- bare AlN(10-10), C atom (bonded to 2 F, and to N and Al of the surface) of intact adsorbed CF2, coverage 1.08 per nm²: r2SCAN ΔSCF on r2SCAN+rVV10 geometries (remark: not checked against measurements; at best metastable, as a reacted form is lower) core-level C 1s binding-energy shift (relative to C bonded to 2 F in gaseous CF2) -5.05 eV, initial-state part of the C 1s shift (relative to C bonded to 2 F in gaseous CF2) -1.59 eV, final-state (screening) part of the C 1s shift (relative to C bonded to 2 F in gaseous CF2) -3.46 eV
- cubic MgZn₇Se₈ [F4̄3m, no. 216], Oᵢ defect, chemically ordered alloy: r2SCAN meta-GGA distance from the O atom to its nearest neighbour, Se (charge 0) 1.84 Å, distance from the O atom to its nearest neighbour, Mg (charge -2) 1.96 Å
- Ru(CH₃CH(CH₂)CH₃)Cl(CO)₃(ad) + H(ad) → RuCl(CO)₃(ad) + CH₃CH(CH₃)CH₃(ad) (RuAl(110) slab, Al/Ru termination): harmonic transition-state theory on r2SCAN+rVV10//rev-vdW-DF2 (remark: the same calculation in rev-vdW-DF2 missed its lab check on barriers; a ligand is bound by another atom than usual; a much lower path may exist; the slab's lower magnetic state isn't used) log10 of the forward rate constant in s⁻¹ (200 °C, per site at unit coverages) -6.0, log10 of the forward rate constant in s⁻¹ (300 °C, per site at unit coverages) -2.4, log10 of the forward rate constant in s⁻¹ (400 °C, per site at unit coverages) 0.0
- clean (110) face of GaAs, reaction PH3(g) → PH2* + H* (dissociative adsorption; PH2 goes to the Ga atom and H to the As atom) at two top atoms that face each other across a trough (bare Ga and bare As), 1.35 nm² surface cell: r2SCAN+rVV10 P-Ga distance at the transition state (a bond that the reaction forms) 2.38 Å, H-As distance at the transition state (a bond that the reaction forms) 1.66 Å, P-H distance at the transition state (a bond that the reaction breaks) 1.98 Å, lower bound on the transition state's imaginary frequency 389 cm-1
- OH-terminated amorphous InGaZnO₄ (6.9 OH nm⁻²), band of the In-O stretch of OH bonded to Al and In (mixed with the skeletal bend at Al bonded to two C and two O; one mode per cell) at the reacting site after the step O-H* + AlMe3 → O-AlMe2* + CH4, cell area 1.2 nm²: GGA-PBEsol (remark: such values missed their lab check in r2SCAN+rVV10; one small patch, and a learned potential made the glass; the product may have lower forms) harmonic wavenumber 355 cm-1
- orthorhombic rhodium silicide [Pnma, no. 62], P trapped at a vacancy of Si, P with 6 Rh and 2 Si neighbors, including Si vacancy formation, chemical potentials from gaseous P2 for P and the pure element for Si: RPBE on rescaled r2SCAN geometries (remark: not checked against measurements) solution energy (without zero-point energy) -0.39 eV, solution energy (with zero-point energy from r2SCAN) -0.36 eV
- cubic Ga₃AlP₄ [P4̄3m, no. 215], Pd(Al) defect, chemically ordered alloy: HSE06 hybrid DFT highest stable charge 1 e
- rock salt GaN with Ca on 4.17% of the cation sites and Ge on 4.17% of the cation sites, stress-free, one quasi-random Ga44Ca2Ge2N48 cell: r2SCAN meta-GGA (remark: the same calculation in r2SCAN+rVV10 missed its lab check) energy relative to the wurtzite phase 866.5 meV per formula unit
- the reaction Ru(C2H5)Cp(CO)2* + O* → Ru(C2H5)(CO)2* + cyclo[CH(O)CHCHCHCH]* on Ru(10-11): rev-vdW-DF2 (remark: the saddle is only one stage's, and another may be higher; the barrier may be far too high, as the path may not begin at the reactant's lowest pose; DFT didn't follow the whole path) Ru-C distance in the transition state (breaking bond) 2.18 Å, C-O distance in the transition state (forming bond) 1.89 Å, magnitude of the transition state's imaginary frequency (rigid slab) 448 cm-1, net Bader charge on the adsorbate in the transition state -1.91 e, zero-point correction to the forward barrier -0.03 eV
- hydroxylated (0001) surface of α-Al₂O₃ at a bridging OH coverage of 15.3 nm⁻², band of the Al-O stretch of OH bonded to two Al (one mode per cell) at the reacting site after the step O-H* + SiMe3Cl → O-SiMe3* + HCl, cell area 1.4 nm²: GGA-PBEsol (remark: the product may have lower forms) mean length of the stretching bonds 1.815 Å
- monoclinic hafnium oxide [P2₁/c, no. 14], Lu(Hf) defect, charge 0, spin 1/2, about C1 symmetry, nucleus: Hf with 7 O at 2.04 to 2.22 Å, 2.21 Å from the atom with the most spin: HSE06 hybrid DFT (remark: a lower, rearranged state exists) net spin on the atom (in its Voronoi cell) -0.012 electrons, net p spin on the atom (in its PAW sphere) -0.001 electrons, net d spin on the atom (in its PAW sphere) -0.012 electrons
- rutile GeO₂, clean (110) surface, ordered monolayer of the alcohol C12H26O (R-OH → RO* + H*, R = dodecyl, H* on a surface anion): r2SCAN+rVV10 on rev-vdW-DF2 geometries (remark: not checked against measurements; sensitive to the slab's thickness; a small difference, which magnifies errors; at one density or more, protons moved, so the layer isn't quite the equation's product) reaction energy per added molecule (on going from 2.80 to 3.74 per nm², negative if favourable) -2.5 eV, reaction energy per added molecule (on going from 3.74 to 4.20 per nm², negative if favourable) -1.0 eV
- bare hexagonal La₂O₃(0001) surface, O atom (in CHO2; bonded to C, and to 2 La of the surface) of reacted HCOOH (split into CHO2 (on La) and H (on O)), coverage = 0.83/nm2: r2SCAN on r2SCAN+rVV10 geometries (remark: other products may be lower; a little less sure, as it converged slowly) Bader charge of O (with the core hole, counting its charge) -0.74 e, adsorbate's gain of Bader electrons with the core hole (which overstates the charge transfer) 0.15
- amorphous GaZnO_x (Ga/Zn = 1/2), Ga atom (bonded to 5 O; 3.64 Å from the defect) at an O vacancy (charge 0; the missing O was bonded to 1 Ga and 2 Zn; nearest metals Ga at 1.5 Å, Zn at 1.5 Å, Zn at 2.1 Å, Ga at 3.2 Å and Zn at 3.4 Å): r2SCAN meta-GGA (remark: such values missed their lab check; a learned potential made the glass; the sign means little, as η is near 1) quadrupole coupling C_Q of ⁷¹Ga -9.0 MHz, field-gradient asymmetry η 0.98
- 4H-SiC(0001), with one H on each top Si atom, after replacing 3.1 H per nm² by Br, removal of one surface atom as SiBr(g), 0.98 nm² cell: rev-vdW-DF2//r2SCAN+rVV10 (remark: not checked against measurements; an upper bound; on the hexagonally stacked one of this polytype's two terraces) removal energy (at the easiest site found, with any ligands taken from the surface) 9.17 eV
- Co(CH₂CHCH₂)(CO)₃* dissociation into Co(CO)₃* and CH₂CHCH₂* on the Co/Si-terminated CoSi₂(110) surface: rev-vdW-DF2 (remark: this method missed its lab check; the path may rise further; only an estimate, as no saddle converged; further bonds break past the saddle) energy of the transition state relative to the gas-phase reactant -0.43 eV
- solid Mn(hfac)2(C3H6O)2 (C3H6O has SMILES CC(C)=O), molecular crystal, space group Cc, an ordered model of a disordered crystal: rev-vdW-DF2 (remark: this method missed its lab check on differences between like compounds) change in zero-point energy on sublimation -5.1 kJ/mol
- amorphous mixed oxide of indium, gallium and zinc in the atomic proportions 4:1:1, Zn atom (bonded to 4 O; 3.52 Å from the defect) at an O vacancy with one H 4.0 Å away (charge -1; as H on metal; the missing O was bonded to 4 In; the metals nearest to the vacant site are In at 1.7 Å, In at 1.9 Å, In at 2.0 Å, Zn at 3.7 Å and Ga at 3.8 Å): r2SCAN meta-GGA (remark: not checked against measurements; a learned potential made the glass; metals trap two of the electrons, and in HSE06 such forms are almost never as stable as charge +1; without the cell's charged background, about 0.2 eV higher per unit of positive charge; with the core hole its sign may differ) initial-state Zn 1s binding-energy shift (relative to its element's mean in the defect-free film) -0.34 eV, initial-state Zn 1s binding-energy shift (relative to the same atom without the defect) -0.04 eV
- orthorhombic nickel monosilicide [Pnma, no. 62], free-standing 3 nm thick (010) film, 18 layers of atoms, upper face decorated with ordered hydrogen adatoms (3.5 nm⁻²), J ∥ [100], T = 300 K: PBEsol on rescaled r2SCAN geometries (remark: not checked against measurements) ballistic conductance per width (Fermi level shifted by -0.2 eV) 18.4 G₀/nm, ballistic conductance per width (Fermi level shifted by -0.1 eV) 18.6 G₀/nm, ballistic conductance per width (Fermi level shifted by +0.1 eV) 21.1 G₀/nm, ballistic conductance per width (Fermi level shifted by +0.2 eV) 22.4 G₀/nm
- amorphous InGaO_x (In/Ga = 1/2), O atom (bonded to 1 In and 2 Ga at 1.81 to 2.28 Å) (the higher in coupling of 2 such), defect-free quenched configuration #8: r2SCAN meta-GGA (remark: such values missed their lab check; a learned potential made the glass) quadrupole coupling C_Q of ¹⁷O 6.05 MHz, field-gradient asymmetry η 0.46
- SiO₂ (nitrided) on SiC (4H polytype, (112̄0) plane), N atom (bonded to 1 H at 1.03 Å and 3 Si at 1.88 to 1.90 Å; bonded to the added H; 0.8 Å into the 4H-SiC from the interface) at interstitial H (charge +1; at the interface) in a stack: HSE06 hybrid DFT (remark: one small model of the interface) intrinsic-atomic-orbital (IAO) charge of N (ground state) -0.88 e
- the gas-phase dissociation W(CO)5(thf) → W(CO)5 + THF, thf: tetrahydrofuran: r2SCAN-D4//ωB97X-D3(BJ) (remark: not checked against measurements) bond dissociation energy at 0 K 1.32 eV
- amorphous In2O3, O atom (bonded to 4 In; 3.36 Å from the defect) at an O vacancy holding one H (charge +1; as H on metal; the missing O was bonded to 4 In; nearest metals In at 2.3 Å, In at 2.4 Å, In at 2.5 Å, In at 2.5 Å and In at 3.0 Å): HSE06 on r2SCAN geometries (remark: such values missed their lab check; a learned potential made the glass) quadrupole coupling C_Q of ¹⁷O 1.90 MHz
- gas-phase ion-pair formation e⁻ + GaH(NMe2) → GaH⁻ + NMe2⁺ (rearranged) + e⁻: B2GP-PLYP-D3(BJ)//ωB97X-D3(BJ) (remark: not checked against measurements) thermochemical threshold energy at 0 K 7.40 eV
- Ru substituting for Al at the Σ5 (310)[001] symmetric tilt grain boundary in θ-CuAl2, 1.1 at/nm² of solute: r2SCAN meta-GGA (remark: may include another fault beside the boundary) shortest Ru-Al distance 2.53 Å, shortest Ru-Cu distance 2.63 Å, Bader charge of the Ru solute -3.13 e, expansion normal to the boundary, relative to the clean one -0.02 Å
- the reaction MoCl5(g) + 5/3 Al(CH3)3(g) → Mo(s) + 5/3 AlCl3(g) + 5/2 C2H6(g): CCSD(T) with measured sublimation enthalpies reaction enthalpy at 298 K -7.48 eV
- interstitial hydrogen in amorphous indium gallium magnesium oxide (In:Ga:Mg = 1:1:1), 154-atom model no. 6: HISS + transition-state theory with r2SCAN prefactors (remark: a learned potential made the glass; the activation energy is too high, to judge by measurements on In-Ga-Zn oxides) log10 of the defect's diffusivity in cm²/s (charge +1, at 100 °C) -17.6, log10 of the defect's diffusivity in cm²/s (charge +1, at 200 °C) -14.0, log10 of the defect's diffusivity in cm²/s (charge +1, at 300 °C) -11.8, log10 of the defect's diffusivity in cm²/s (charge +1, at 400 °C) -10.2
- layered hexagonal AlN alloyed with Li and Ti (8.33% and 16.7% of the cation sublattice, respectively), flat layers imposed, fully relaxed, single Al₃₆Ti₈Li₄N₄₈ SQS: r2SCAN+rVV10 (remark: not checked against measurements) energy relative to the wurtzite phase 73.8 meV per formula unit
- GaSb [F-43m], under a constant hydrostatic tension of 2 GPa, in tension along [111], other stresses relaxed, stress and strain counted from the hydrostatic state: RPBE true tensile stress (at 12.5% tensile strain) 4.85 GPa, true tensile stress (at 13.8% tensile strain) 4.72 GPa, true tensile stress (at 15% tensile strain) 4.35 GPa
- reaction Hf(HN(CH3)2)(N(CH3)2)3(NH)* → Hf(N(CH3)2)3(NH)* + HN(CH3)2* on Hf/N-terminated HfN(100): harmonic transition-state theory on optB88-vdW//rev-vdW-DF2 (remark: the same calculation in rev-vdW-DF2 missed its lab check on barriers; no saddle was found on the path) log10 of the forward rate constant in s⁻¹ (200 °C) 7.3, log10 of the forward rate constant in s⁻¹ (300 °C) 8.5, log10 of the forward rate constant in s⁻¹ (400 °C) 9.3, log10 of the backward rate constant in s⁻¹ (300 °C, per site at unit coverages) 2.1
- excess oxygen atom in a-Cu₅₀Ta₅₀, most stable position in a single cell, tantalum neighbors at 2.02, 2.05, 2.09 and 2.11 Å: r2SCAN meta-GGA (remark: a learned potential made the glass) vibrational frequency of O in the fixed host (lowest of three modes) 393 cm⁻¹, vibrational frequency of O in the fixed host (middle of three modes) 428 cm⁻¹, vibrational frequency of O in the fixed host (highest of three modes) 623 cm⁻¹
- diamond-cubic Ge [Fd-3m], Ga on Ge's site next to a vacancy of Ge, in its lowest form at each charge: r2SCAN meta-GGA (remark: the spin is unsure) lowest principal value of the elastic dipole (positive if it expands the crystal) (charge -1, Fermi level at the valence band top) -8.1 eV, middle principal value of the elastic dipole (positive if it expands the crystal) (charge -1, Fermi level at the valence band top) -4.5 eV, highest principal value of the elastic dipole (positive if it expands the crystal) (charge -1, Fermi level at the valence band top) -4.5 eV